Simulation summary

| Crystal | Functional | Remark | Activation energy from the adsorbed reactant [eV] |
|---|---|---|---|
| CH3CH2CH* → CH3CH2C* + H* on Ru(10-11) | r²SCAN+rVV10//rev-vdW-DF2 | the same calculation in rev-vdW-DF2 missed its lab check | 0.20 |
| scission of surface-bound CH2NC into surface-bound CH2 and CN on Mo(110) | r²SCAN+rVV10//rev-vdW-DF2 | the same calculation in rev-vdW-DF2 missed its lab check | 0.65 |
| CH2CH2CH2C* → CHCH2CH2C* + H* on Ir(111) | r²SCAN+rVV10//rev-vdW-DF2 | the same calculation in rev-vdW-DF2 missed its lab check | 0.42 |